DFT results

(101) surface of α-cristobalite SiO2 with 4.9 NH2 groups per nm², band of the Si-N stretch of NH2 bonded to Si (mixed with the motion of the slab's own bonds; rock of NH2 bonded to Si; 2 modes per cell) at the reacting site before the step N-H* + HfCl4 → N-HfCl3* + HCl, A_cell = 1.6 nm²
functional: r²SCAN+rVV10
remark: such values missed their lab check in r2SCAN+rVV10; one of several forms of this termination
intensity-weighted mean harmonic frequency: 895 1/cm
harmonic wavenumber with deuterium substituted for hydrogen: 852 1/cm

H-transfer step from adsorbed CH3CH2CH2CH3 to the Ru(10-15) surface, CH3CH2CH2CH3* → CH3CH2CH2CH2* + H*
functional: r²SCAN+rVV10//rev-vdW-DF2
remark: not checked against measurements
ΔrE for separately adsorbed species: -0.36 eV

a-InGaZnO4 obtained at a quenching rate of 270 K ps⁻¹, O atom (neighbours Zn at 2.09 Å (which has 4 O), In at 2.11 Å (5 O), In at 2.19 Å (6 O), In at 2.22 Å (5 O); 2.65 Å from the defect) at an O vacancy (charge 0; the missing O was bonded to 2 In and 1 Ga; nearest metals Ga at 1.7 Å, In at 2.0 Å, In at 2.5 Å, Zn at 2.9 Å and In at 3.0 Å)
functional: HSE06 on r²SCAN geometries
remark: such values missed their lab check; a learned potential made the glass; the sign means little, as η is near 1
oxygen-17 quadrupolar coupling C_Q: 2.60 MHz
electric field gradient asymmetry parameter: 0.88

fluorine-passivated Si(100)-2×1 surface with one fluorine atom on each dimer atom, etch step (*Ge)2(*SiF)SiF + HF(g) → (*Ge)(*SiF)SiF2 + *GeH (HF breaking the Si-Ge back bond; Ge in place of two of the site's Si neighbours), 1.18 nm² slab model
functional: rev-vdW-DF2//r²SCAN+rVV10
remark: r2SCAN+rVV10 missed its lab check on barriers
ΔE‡ relative to the adsorbed reactants: 1.37 eV
TS energy relative to isolated reactants: 1.03 eV
ΔE‡_rev: 1.58 eV